DFT results

Calculations on Ca1 Ge1 Ir1 (P4/nmm, no. 129) with DFT-r2SCAN yield a Ca 3d projected DOS at the Fermi level (states/eV per Ca atom) of 0.54, an Ir 5d projected DOS at the Fermi level (states/eV per Ir atom) of 0.36, a Ge 4s projected DOS at the Fermi level (states/eV per Ge atom) of 0.041 and a Ge 4p projected DOS at the Fermi level (states/eV per Ge atom) of 0.36.
Calculations on Ba5 Cd2 F1 Sb5 (Cmcm, no. 63) with r2SCAN+rVV10 yield a Ba 5d projected DOS at the Fermi level (states/eV per Ba atom) of 0.037, a Cd 4d projected DOS at the Fermi level (states/eV per Cd atom) of 0.001, a Sb 5s projected DOS at the Fermi level (states/eV per Sb atom) of 0.004, a Sb 5p projected DOS at the Fermi level (states/eV per Sb atom) of 0.070 and a F 2p projected DOS at the Fermi level (states/eV per F atom) of 0.00.
With DFT-r2SCAN, we obtain for Ni4 Si4 Th3 (Immm, no. 71) a Th 6d projected DOS at the Fermi level (states/eV per Th atom) of 0.69, a Th 5f projected DOS at the Fermi level (states/eV per Th atom) of 0.17, a Ni 3d projected DOS at the Fermi level (states/eV per Ni atom) of 0.55 and a Si 3p projected DOS at the Fermi level (states/eV per Si atom) of 0.31.
With DFT-r2SCAN, we obtain for Al5 Ca4 Si6 (Cmc2_1, no. 36) a Ca 3d projected DOS at the Fermi level (states/eV per Ca atom) of 0.17, an Al 3p projected DOS at the Fermi level (states/eV per Al atom) of 0.13 and a Si 3p projected DOS at the Fermi level (states/eV per Si atom) of 0.12.
With DFT-r2SCAN, we obtain for P4 Pd2 Sr1 (Fddd, no. 70) a Sr 4d projected DOS at the Fermi level (states/eV per Sr atom) of 0.15, a Pd 4d projected DOS at the Fermi level (states/eV per Pd atom) of 0.36 and a P 3p projected DOS at the Fermi level (states/eV per P atom) of 0.32.
With DFT-r2SCAN, we obtain for Cu3 O1 Zr3 (Fd-3m, no. 227) a Zr 4d projected DOS at the Fermi level (states/eV per Zr atom) of 1.20, a Cu 3d projected DOS at the Fermi level (states/eV per Cu atom) of 0.16 and an O 2p projected DOS at the Fermi level (states/eV per O atom) of 0.065.
Calculations on Ir3 Sc4 Zn1 (R-3m, no. 166) with DFT-r2SCAN yield a Sc 3d projected DOS at the Fermi level (states/eV per Sc atom) of 0.27, an Ir 5d projected DOS at the Fermi level (states/eV per Ir atom) of 0.16 and a Zn 3d projected DOS at the Fermi level (states/eV per Zn atom) of 0.010.
Calculations on Mg3ZrPt4 (Pmma) with DFT-r2SCAN yield a Zr 4d projected DOS at the Fermi level (states/eV per Zr atom) of 0.59 and a Pt 5d projected DOS at the Fermi level (states/eV per Pt atom) of 0.13.